Calculated properties

With r²SCAN+rVV10, we obtain for an MFM capacitor at V = 0 (film: Pca21 Hf₀.₅Zr₀.₅O₂ (001), both electrodes: TiN (111) with Ti termination) (8 cation planes thick, ordered alloy, rock-salt TiN strained to fit the film, abrupt single-domain model, polarization counted from cubic fluorite, with 1/2 O added for each outermost cation at its top interface, polarized toward the top interface, at the interface that the polarization points toward) (remark: not checked against measurements; the film reconstructed here) a 2D density of O(film)···Ti(electrode) close contacts of 30.3 per nm², a shortest O(film)–Ti(electrode) distance of 2.04 Å, an average length of interfacial contacts between O atoms of the film and Ti atoms of the electrode of 2.20 Å, a 2D density of Zr(film)···Ti(electrode) close contacts of 12.6 per nm², a shortest Zr(film)–Ti(electrode) distance of 2.98 Å and an average length of interfacial contacts between Zr atoms of the film and Ti atoms of the electrode of 3.34 Å.